formula, space group, theory, separation of the two highest valence bands in the VBM spin channel [eV]
AgFrF5, "Immm, No. 71", r²SCAN, 0.75